{"formula": "interstitially incorporated Bi in amorphous Al2O3", "case": "total charge -1, EF halfway between the band edges, sample mean over cells with the metal at each cell's lowest-energy site", "xc": "r²SCAN+rVV10 on r²SCAN geometries", "remark": "not checked against measurements; a learned potential made the glass", "E_sol vs. bulk Bi [eV]": 4.21, "incorporation energy relative to an isolated Bi atom [eV]": 1.67}
{"formula": "gas-phase ligand-exchange reaction Al(CH3)2Cl + AlH3 → AlH(CH3)Cl + AlH2(CH3)", "xc": "r²SCAN-D4//ωB97X-D3(BJ)", "remark": "not checked against measurements", "reaction enthalpy ΔHr (298 K) [kJ mol⁻¹]": 3.6}
{"formula": "elementary step cyclo[CCCH2CH2CCHCH2CH]* → cyclo[CCCH2CH2CCCH2CH]* + H* on the Ru(0001) surface", "xc": "rev-vdW-DF2", "remark": "this method missed its lab check", "transition-state energy relative to the adsorbed reactant [eV]": 0.26}
{"formula": "α-cristobalite SiO2(101) at a coverage of 4.9 NH2 nm⁻²", "case": "band of the Si-N stretch of NH bonded to Hf and Si (mixed with the motion of the slab's own bonds; one mode per cell) at the reacting site after the step N-H* + HfCl4 → N-HfCl3* + HCl, slab model with a cell area of 1.6 nm²", "xc": "GGA-PBEsol", "remark": "not checked against measurements; one of several forms of this termination; the product may have lower forms; rough, from few k-points", "IIR per cell (in-plane, x + y) [km/mol]": 220}
{"formula": "reaction AlH(Cp)* → AlH* + (Cp)* on Al/Rh-terminated RhAl(110)", "xc": "rev-vdW-DF2", "remark": "this method puts whole depositions too far uphill", "reaction energy with each species adsorbed separately [eV]": 0.07}
{"formula": "N on O's site in amorphous In-Ga-Zn oxide (In:Ga:Zn = 2:2:1)", "case": "at an O site originally bonded to Ga at 1.83 Å, Ga at 1.99 Å, In at 2.14 Å", "xc": "r²SCAN", "remark": "a learned potential made the glass; not checked against measurements, and a related check on crystals missed; a single hole may be bound too weakly; one site in one model", "(1+/0) charge transition level below the CBM [eV]": 1.14, "(0/1-) charge transition level below the CBM [eV]": 0.28, "(1+/0) charge transition level above the VBM [eV]": 0.13, "(0/1-) charge transition level above the VBM [eV]": 0.99}
{"formula": "gas-phase reaction Rh(EtCp)(cod) + NH3 → Rh(NH2)(cod) + EtCpH", "case": "cod: 1,5-cyclooctadiene", "xc": "PBE0-D3(BJ)", "remark": "not checked against measurements; the saddle lies below the separated products; the barrier from the reactants' complex may be much higher", "apparent enthalpy barrier of the single step at 298 K, relative to infinitely separated reactants [kJ mol⁻¹]": 142.3, "single-step activation entropy from isolated reactants at T = 298 K, p = 1 bar [J/(mol K)]": -150}
{"formula": "the reaction HI* → H* + I* on Sc/Si-terminated ScSi(010) (axes c < a < b)", "xc": "harmonic transition-state theory on RPBE//rev-vdW-DF2", "remark": "the saddle is mainly another motion than the bond's breaking", "log10 of the forward rate constant in s⁻¹ at 200 °C": 11.6, "log10 of the forward rate constant in s⁻¹ at 300 °C": 11.8, "log10 of the forward rate constant in s⁻¹ at 400 °C": 11.9, "base-10 logarithm of the reactive sticking coefficient at 300 °C": -1.3}
{"formula": "reaction Ru(chd)(CO)3* → Ru(chd)(CO)2* + CO* on Ru/Si-terminated CsCl-type RuSi(110)", "case": "chd: 1,3-cyclohexadiene", "xc": "harmonic transition-state theory on r²SCAN+rVV10//rev-vdW-DF2", "remark": "the same calculation in rev-vdW-DF2 missed its lab check on barriers; DFT didn't follow the whole path; the saddle is mainly another motion than the bond's breaking", "log10 of the forward rate constant in s⁻¹ at 200 °C": 10.2, "log10 of the forward rate constant in s⁻¹ at 300 °C": 10.5, "log10 of the forward rate constant in s⁻¹ at 400 °C": 10.7, "common logarithm of the rate constant of the back reaction in s⁻¹ per site, at 300 °C and unit coverages": -10.4, "base-10 logarithm of the reactive sticking coefficient at 300 °C": -0.7}
{"formula": "4H-silicon carbide", "case": "P(Si)–V(C) pair, 4H polytype, charge 0, spin 1/2, on the quasi-cubic site of C and the quasi-cubic site of Si, about Cs symmetry, nucleus: Si with 4 C at 1.88 to 1.89 Å, 3.06 Å from the atom with the most spin, mean of 2 alike", "xc": "DD-PBE0 on HSE06 geometries", "integrated spin magnetization in the atom's Voronoi volume [electrons]": 0.018}
{"formula": "formation of [Sn(C2H3N3)(H2O)3]²⁺ from [Sn(H2O)5]²⁺ and C2H3N3 with release of 2 H2O in aqueous solution", "case": "ligand, in any protonation state: 1,2,4-triazole", "xc": "r²SCAN-D4/SMD//B3LYP-D4 with no outer waters", "remark": "the same calculation in ωB97M-V/SMD missed its lab check; the method's mean absolute error on like measurements is 8.8 log units", "log K for binding at 25 °C": 0.5}
{"formula": "amorphous Si3N4 with surface densities of 4.3 NH2 and 4.3 NH per nm²", "case": "reaction NH2* + phenol → OPh* + NH3, 1.16 nm² supercell, gas pressure 10 Pa", "xc": "transition-state theory on r²SCAN+rVV10", "remark": "this method missed its lab check on sticking probabilities; its edge-sharing tetrahedra may be unusually reactive; one patch of a glass that a learned potential made; the slab has a lower form; with estimated vibrations", "log10 of the net turnover frequency in s⁻¹ at 150 °C, neglecting competing reactions": -3.8, "log10 of the net turnover frequency in s⁻¹ at 250 °C, neglecting competing reactions": -3.3, "log10 of the net turnover frequency in s⁻¹ at 350 °C, neglecting competing reactions": -3.0, "log10 of the net turnover frequency in s⁻¹ at 450 °C, neglecting competing reactions": -2.7}
{"formula": "CH2CHCCH adsorbed on Si-terminated hexagonal MoSi2(10-11)", "xc": "detailed balance with unit sticking on RPBE//rev-vdW-DF2", "remark": "the same calculation in rev-vdW-DF2 missed its lab check on binding energies", "log10 k_des (s⁻¹) at 200 °C": -5.1, "log10 k_des (s⁻¹) at 300 °C": -0.7, "log10 k_des (s⁻¹) at 400 °C": 2.4}
{"formula": "CH3NH* decomposition to CH3* + NH* on an Si-terminated MnP-type RhSi(011) slab with axes labelled so that b < a < c", "xc": "rev-vdW-DF2", "length of the breaking C-N bond in the transition state [Å]": 2.08, "TS imaginary mode frequency with a frozen slab (absolute value) [cm-1]": 491, "q_ads(TS), net Bader charge [e]": -0.86, "ZPE difference between transition state and initial state [eV]": -0.10}
{"formula": "non-crystalline silicon oxycarbide containing 9 atom % C but no H (simulation cell Si42C10O64)", "case": "reaction Si-C + H2O → Si-OH + H-C of one molecule with one Si-C bond, local geometry of one 2.05 Å bond selected for an energetically low transition state: target Si linked to 2 O and 2 C, outgoing C to 4 Si with back bonds at 100°, 101° and 113° to the reacting bond", "xc": "transition-state theory on r²SCAN+rVV10", "remark": "not checked against measurements; the glass is a bond-switching model; no tunnelling or back reaction", "log10 of the attempt frequency in s⁻¹ at 900 °C, including the zero-point energy factor": 10.5}
{"formula": "gaseous NiClBr", "case": "name: bromochloronickel", "xc": "ωB97X-D3(BJ)", "Hirshfeld partial charge on nickel [e]": 0.38, "Hirshfeld partial charge on chlorine [e]": -0.21, "Hirshfeld partial charge on bromine [e]": -0.17, "Hirshfeld atomic spin population of nickel": 1.64, "Hirshfeld atomic spin population of chlorine": 0.18, "Hirshfeld atomic spin population of bromine": 0.19}
{"formula": "neutral Br atom interacting with a neutral Zr atom in vacuum", "case": "lowest state identified, atoms colliding head-on, vs. initial relative kinetic energy", "xc": "scalar-relativistic PBE0", "remark": "not checked against measurements", "classical turning point at 1 eV [Å]": 1.861, "classical turning point at 3 eV [Å]": 1.795, "classical turning point at 10 eV [Å]": 1.645, "classical turning point at 30 eV [Å]": 1.433, "classical turning point at 100 eV [Å]": 1.146, "classical turning point at 300 eV [Å]": 0.878}
{"formula": "rutile TiO2", "case": "(001) film clamped to the lattice of RhO2, space group P42/mnm, the ideal rutile cell's axes a ≤ b", "xc": "DFT-LDA", "remark": "the same calculation in r2SCAN+rVV10 missed its lab check; r2SCAN+rVV10 missed a lab check of how strain shifts anatase's soft mode; undoped rutile TiO2 comes out much too soft", "soft-mode frequency ωs in the a direction [cm-1]": 151, "polar soft-mode frequency ωSM along b [cm-1]": 151, "c-axis soft-mode frequency [cm-1]": 159, "soft-mode share of the a-axis lattice permittivity": 0.94, "Δε_soft/ε_ion along b": 0.94, "Δε_soft/ε_ion along c": 1}
{"formula": "amorphous InGaZnO4 (cooled at 270 K/ps)", "case": "Zn atom (bonded to 4 O; 3.71 Å from the defect) at an O vacancy (charge 0; the missing O was bonded to 1 In and 2 Ga; nearest metals Ga at 1.7 Å, In at 2.0 Å, Ga at 2.1 Å, Ga at 3.0 Å and Zn at 3.3 Å)", "xc": "r²SCAN", "remark": "such values missed their lab check; a learned potential made the glass", "⁶⁷Zn quadrupolar coupling constant C_Q [MHz]": -17.9, "EFG asymmetry parameter η": 0.53}
{"formula": "gallium antimonide (GaSb)", "sg": "F-43m", "case": "interstitial sodium at a coherent (111) twin boundary, rotation-type twin, total supercell charge +1", "xc": "HSE06 on r²SCAN geometries", "remark": "not checked against measurements", "minimum segregation energy over sites in the planar fault, for the side of the polar fault on which the defect has the lower energy, negative if bound to the fault [eV]": -0.235}
{"formula": "amorphous InGaZnO_x (In/Ga/Zn molar ratio 1/3/2)", "case": "O atom (bonded to 2 Ga and 1 Zn; to 3 Ga and 1 Zn without the defect; 3.11 Å from the defect) at an O vacancy holding one H (charge +1; as H on metal; the missing O was bonded to 2 In, 1 Ga and 1 Zn; nearest metals In at 2.1 Å, In at 2.2 Å, Ga at 2.2 Å, Zn at 2.6 Å and Zn at 3.6 Å)", "xc": "HSE06 on r²SCAN geometries", "remark": "such values missed their lab check; a learned potential made the glass", "C_Q (e²qQ/h) of ¹⁷O [MHz]": -4.22}
{"formula": "gaseous SnCl2 in the saturated vapor over solid SnCl2", "case": "chain structure, space group Pnma, 4 formula units per primitive cell", "xc": "r²SCAN+rVV10//rev-vdW-DF2", "remark": "the same calculation in rev-vdW-DF2 missed its lab check on differences between like compounds; melting and decomposition are ignored; the crystal's vibrations may need more k-points", "mole fraction in the saturated vapor at a total pressure of 1 Torr": 0.72}
{"formula": "W (110), bare", "case": "WCl5 adsorbed on a full inhibitor layer of acetylacetone (enol) (bound by Hacac → C5H7O2* + ½ H2; 2.7 per nm²), 1.48 nm² periodic slab model", "xc": "r²SCAN+rVV10", "remark": "the adsorbed precursor is ionized, so this holds only at about one per cell", "nearest-neighbour distance from the molecule's Cl to inhibitor H [Å]": 2.73, "z-position of the precursor W relative to the top heavy atom of the undisturbed layer [Å]": 3.0, "Bader net charge of the adsorbate [e]": -0.56}
{"formula": "8L MoS2 (AbA BcB CaC AbA BcB CaC AbA BcB stacking)", "case": "stacking listed bottom to top, anions in uppercase", "xc": "optB86b-vdW", "remark": "not checked against measurements", "in-plane lattice constant held at the single-layer value [Å]": 3.161, "Eb per interface [meV/Å²]": 25.25, "ΔV (top vacuum − bottom vacuum) [mV]": -416.9, "out-of-plane 2D polarization (positive upward) [pC/m]": -3.691}